formula; case; method; remark; lowest principal value of the elastic dipole (positive if it expands the crystal) (charge -1, Fermi level at the valence band top) [eV]; middle principal value of the elastic dipole (positive if it expands the crystal) (charge -1, Fermi level at the valence band top) [eV]; highest principal value of the elastic dipole (positive if it expands the crystal) (charge -1, Fermi level at the valence band top) [eV]
monoclinic hafnium(IV) oxide; Li at an interstitial site next to a Ca-for-Hf substitution, ground-state configuration in each charge state; DD-r2SCAN; not checked against measurements; 6.6; 9.7; 18.4